First-principles data

We ran r2SCAN+rVV10 on iron germanide (Fe<sub>6</sub>Ge<sub>5</sub>) in C2/m, No. 12 and found that its density is 8.10 g/cm³, its energy above competing phases is 88 meV/atom, its cohesive energy is 4.51 eV/atom and its states at Fermi level is 0.39 per eV per atom.
We ran r2SCAN+rVV10 on La<sub>4</sub>CoCu<sub>3</sub> intermetallic in Pmm2, No. 25 and found that its density is 7.04 g/cm³, its energy above competing phases is 56 meV/atom, its cohesive energy is 4.36 eV/atom and its states at Fermi level is 0.77 per eV per atom.
We ran r²SCAN on L12 Zr<sub>3</sub>Al and found that its density is 5.95 g/cm³, its energy above competing phases is -11 meV/atom, its cohesive energy is 5.48 eV/atom and its states at Fermi level is 0.68 per eV per atom. In the lab, it shows a density of 5.971 g/cm³ (X-ray density).
We ran r2SCAN+rVV10 on NiZn<sub>15</sub>Sn<sub>16</sub>Sb<sub>16</sub>As<sub>16</sub> in P1, No. 1 and found that its density is 5.70 g/cm³, its energy above competing phases is 31 meV/atom, its cohesive energy is 2.94 eV/atom and its states at Fermi level is 0.00 per eV per atom.
We ran r2SCAN+rVV10 on V3GeC in Cmcm and found that its density is 6.68 g/cm³, its energy above competing phases is -3 meV/atom, its cohesive energy is 5.88 eV/atom and its states at Fermi level is 0.55 per eV per atom.
When TmAsS in Pnma, No. 62 is calculated with r²SCAN, the density is 7.67 g/cm³, the energy above competing phases is -40 meV/atom and the states at Fermi level is 0.01 per eV per atom.
We ran r²SCAN on Rb<sub>2</sub>Sb<sub>4</sub>S<sub>7</sub> in P2<sub>1</sub>/c, No. 14 and found that its density is 3.82 g/cm³, its energy above competing phases is 7 meV/atom and its cohesive energy is 3.15 eV/atom.
When cadmium zinc platinum telluride (Cd<sub>8</sub>Zn<sub>23</sub>PtTe<sub>32</sub>) in P-42m, No. 111 is calculated with r2SCAN+rVV10, the density is 5.85 g/cm³, the energy above competing phases is 42 meV/atom, the cohesive energy is 2.60 eV/atom and the states at Fermi level is 0.00 per eV per atom.
When K2RuO4 in Pnma is calculated with r²SCAN, the density is 3.22 g/cm³, the energy above competing phases is 33 meV/atom and the cohesive energy is 4.24 eV/atom.
When SrGeO<sub>4</sub>H<sub>2</sub> in I-42d, No. 122 is calculated with r²SCAN, the density is 4.16 g/cm³, the energy above competing phases is 16 meV/atom and the cohesive energy is 4.68 eV/atom.
We ran r²SCAN on m-Li<sub>2</sub>ZrO<sub>3</sub> (non-spin-polarized) and found that its density is 4.19 g/cm³ and its cohesive energy is 5.85 eV/atom. In experiments on Li2ZrO3 (C2/c), the density is 4.15 g/cm³.
We ran r²SCAN on kappa-phase Hf<sub>9</sub>W<sub>4</sub>Fe and found that its density is 14.46 g/cm³, its energy above competing phases is 45 meV/atom, its cohesive energy is 6.75 eV/atom and its states at Fermi level is 0.93 per eV per atom.
We ran r²SCAN on Nb<sub>3</sub>AsSe<sub>3</sub> in P6<sub>3</sub>/m, No. 176 and found that its density is 6.44 g/cm³, its energy above competing phases is 3 meV/atom, its cohesive energy is 5.21 eV/atom and its states at Fermi level is 0.53 per eV per atom.
We ran r²SCAN on silver copper aluminum telluride (AgCuAl<sub>2</sub>Te<sub>4</sub>) in I-4, No. 82 and found that its density is 5.26 g/cm³, its energy above competing phases is 7 meV/atom and its cohesive energy is 3.30 eV/atom.
When Sr5Nb8O24 in Pm-3m is calculated with r²SCAN, the density is 5.17 g/cm³, the energy above competing phases is 26 meV/atom, the cohesive energy is 6.58 eV/atom and the states at Fermi level is 0.17 per eV per atom.
When MnFe14Ga in Cmmm is calculated with r²SCAN, the density is 7.87 g/cm³, the energy above competing phases is 37 meV/atom, the cohesive energy is 4.46 eV/atom and the states at Fermi level is 0.71 per eV per atom.
We ran r²SCAN on zinc aluminum sulfide (Zn<sub>2</sub>Al<sub>2</sub>S<sub>5</sub>) in P2<sub>1</sub>, No. 4 and found that its density is 3.06 g/cm³, its energy above competing phases is 15 meV/atom and its cohesive energy is 3.91 eV/atom.
We ran r²SCAN on magnesium iridium arsenide (Mg<sub>4</sub>Ir<sub>7</sub>As<sub>6</sub>) in Im-3m, No. 229 and found that its density is 11.77 g/cm³, its energy above competing phases is 4 meV/atom, its cohesive energy is 4.84 eV/atom and its states at Fermi level is 0.35 per eV per atom.
When arsenolite (As4O6) in Fd-3m is calculated with r²SCAN, the density is 3.72 g/cm³ and the cohesive energy is 4.11 eV/atom. Experiment gives As4O6 (Fd-3m) a density of 3.86 g/cm³ (arsenolite, 298 K) and a cohesive energy of 4.1007 eV per atom (arsenolite, 0 K).
When Cu<sub>2</sub>SiTe<sub>3</sub> in Imm2, No. 44 is calculated with r2SCAN+rVV10, the density is 5.81 g/cm³, the energy above competing phases is 21 meV/atom, the cohesive energy is 3.52 eV/atom and the states at Fermi level is 0.12 per eV per atom. As measured, Cu2SiTe3 (cubic or tetragonal) has a density of 5.47 g/cm³ (300 K).
When K<sub>2</sub>CaWO<sub>2</sub>(PO<sub>4</sub>)<sub>2</sub> in C2, No. 5 is calculated with r²SCAN, the density is 3.51 g/cm³, the energy above competing phases is 8 meV/atom and the cohesive energy is 5.56 eV/atom.
We ran r²SCAN on FeAg<sub>24</sub>Sn<sub>7</sub> intermetallic in Imm2, No. 44 and found that its density is 9.74 g/cm³, its energy above competing phases is 59 meV/atom, its cohesive energy is 2.95 eV/atom and its states at Fermi level is 0.29 per eV per atom.
When LaRh<sub>3</sub>Zn<sub>2</sub> intermetallic in P6/mmm, No. 191 is calculated with r²SCAN, the density is 9.30 g/cm³, the energy above competing phases is 15 meV/atom, the cohesive energy is 4.46 eV/atom and the states at Fermi level is 0.50 per eV per atom.
We ran r²SCAN on Nd63Hf in Fm-3m and found that its density is 6.84 g/cm³, its energy above competing phases is 25 meV/atom and its states at Fermi level is 1.28 per eV per atom.